Calculated properties

Task: estimate the HSE06 ΔSCF on r2SCAN+rVV10 geometries result for a surface Ga atom (bonded to 5 O, and to O of the adsorbate; 1.6 Å below the adsorbate-free surface's top heavy atom) beside intact adsorbed HCOOH on clean (010) surface of β-Ga2O3 (coverage 0.73 per nm²) (remark: its lab check passed, but had no case like this; the surface is metastable, as it has a lower form; at best metastable, as a reacted form is lower; a bond of the surface opens).
Answer: binding energy offset of the gallium 2p3/2 photoemission peak from the substrate's own peak 0.07 eV

Task: estimate the HSE06 result for Ca_Zr-H_i in baddeleyite (zirconia) (charge 0, spin 1/2, about C1 symmetry, nucleus: Zr with 7 O at 2.05 to 2.32 Å, 2.14 Å from the atom with the most spin) (remark: this charge is never the stable one; the isotropic part is numerically unsure by about 3 MHz; the isotropic part lacks core polarization).
Answer: ⁹¹Zr Fermi contact term A_iso 10.1 MHz

Q: What does ωB97M-V/C-PCM//B3LYP-D4 give for the cleavage of the Si-N bond in Si(NH2)3-NH2 (a Si3N4 model cluster) by aqueous F⁻ (6 further explicit waters, etchant at 1 mol/L, associative path) (remark: this method missed its lab check; ωB97M-V's Si-N barriers are far below those from measured etch rates)?
A: The effective activation Gibbs energy at 25 °C (maximum rise above the lowest preceding minimum, reactants included) is 60.2 kJ/mol and the log10 of the Eyring rate constant per bond (s⁻¹) at 25 °C and 1 M etchant is 2.2.

Q: What does RPBE//r2SCAN+rVV10 give for the reaction O-AlMe(OiPr)* + H2O → O-Al(OH)(OiPr)* + CH4 (co-reactant's ligand exchange; following O-H* + AlMe2(OiPr) → O-AlMe(OiPr)* + CH4; the grafted Al is bonded to one O and one OH of the surface) on hydroxylated hexagonal La2O3(0001) surface with 10.0 OH/nm² (1.20 nm² cell) (remark: not checked against measurements)?
A: The adsorption energy prior to reaction, negative for binding is -0.12 eV, the E(separated products) − E(separated reactants) is -1.60 eV, the reaction energy ΔE, separated reactants → adsorbed products (before desorption) is -1.50 eV and the energy cost of desorbing the gaseous product from the surface is -0.10 eV.

Task: estimate the rev-vdW-DF2 result for the sublimation 1/2 Al2(NHtBu)2(NMe2)4(s) → AlC8H22N3(g) (molecular crystal, space group P21/c, 2 formula units per primitive cell) (remark: this method missed its lab check on differences between like compounds; this functional's sublimation energies depend on the pseudopotentials).
Answer: subl. enthalpy (298 K) 183.4 kJ/mol

Task: estimate the PBEsol result for antipolar orthorhombic (Pbca) HfO2 with Gd on 6.25% of the cation sites and compensating vacancies on 1.56% of the O sites (clamped to the polar phase's (001) plane at +2% biaxial strain, in its own lowest orientation, one quasi-random Hf30Gd2O63 cell) (remark: not checked against measurements).
Answer: min(apc, bpc, cpc) 4.950 angstrom, middle pseudocubic lattice parameter 5.137 angstrom and largest of the three pseudocubic cell lengths 5.352 angstrom

Task: estimate the r2SCAN+rVV10 result for orthorhombic Hf0.5Zr0.5O2 (Pbcn, nonpolar) doped with 6.25 cation% Al and 3.12 anion% H (stress-free, one quasi-random Hf15Zr15Al2O62H2 cell).
Answer: Q_Bader(Al), mean 2.58 e, Q_Bader(Hf), mean 2.73 e, Q_Bader(Zr), mean 2.70 e, Q_Bader(O), mean -1.37 e and Q_Bader(H), mean -0.67 e

Q: What does binary-encounter-Bethe (BEB) theory on G0W0 levels//ωB97X-D3(BJ) give for gaseous SiOFBr (name: bromofluorooxosilicon) (remark: not checked against measurements)?
A: The Maxwellian-averaged ionization rate coefficient at an electron temperature of 2 eV is 1.1e-16 m³/s, the Maxwellian-averaged ionization rate coefficient at an electron temperature of 3 eV is 1.2e-15 m³/s, the Maxwellian-averaged ionization rate coefficient at an electron temperature of 5 eV is 9.3e-15 m³/s and the Maxwellian-averaged ionization rate coefficient at an electron temperature of 10 eV is 5.4e-14 m³/s.

Q: What does r2SCAN+rVV10 give for the band of the bend of OH bonded to Si (mixed with the Si-O stretch of OH bonded to Si; motion of the slab's own bonds; one mode per cell) at the reacting site before the step O-MoCl4* + H2S → O-MoCl3(SH)* + HCl (earlier: MoCl5 binds at O-H and loses Cl as HCl) on hydroxylated α-cristobalite SiO2(101) (single silanols, 4.9 OH/nm²) (1.6 nm² cell) (remark: such values missed their lab check in r2SCAN+rVV10)?
A: The wave number (harmonic) is 984 cm⁻¹.

Task: estimate the r2SCAN result for Si_Hf-O_i in HZO (space group No. 7) (polar orthorhombic phase, Hf and Zr in alternate (001) planes, charge -2, at a 3-fold site of O, C1 symmetry, further mode above the host's phonon bands: the only one, largest on an O with 1 Hf, 2 Zr and 1 O as neighbours).
Answer: wave number within the harmonic approximation 800 cm⁻¹

Q: What does RPBE give for interstitial H at the Σ5 (210)[001] symmetric tilt grain boundary in fcc Cu (one H atom per 0.14 nm² of boundary, pulled along its normal at 0 K with the lateral lattice held, 30-site bicrystal 3.6 Å across at its narrowest with boundaries 12 Å apart, strain counted from the clean bicrystal's length, tension positive)?
A: The tensile stress at 0% strain is -1.8 GPa, the tensile stress at 3% strain is 2.4 GPa, the tensile stress at 6% strain is 5.8 GPa, the tensile stress at 9% strain is 8.5 GPa, the tensile stress at 12% strain is 10.6 GPa and the tensile stress at 13.5% strain is 11.3 GPa.

Q: What does LC-ωPBE-D3(BJ)/SMD//B3LYP-D4 give for the aqueous cleavage of the Si-Si bond of Si(OH)2-Si on an edge of a ten-atom cage cut from silicon and capped with H, as on a (100) face (a cluster model of silicon) by HF with H3O⁺ (3 further explicit waters, etchant at 1 mol/L, its parts already together, associative path) (remark: this method missed its lab check; a lower path may exist)?
A: The effective activation Gibbs energy at 25 °C (maximum rise above the lowest preceding minimum, reactants included) is 105.4 kJ/mol and the common logarithm of the transition-state theory (TST) rate per bond per second with 1 molar pre-associated etchant at 25 °C is -5.7.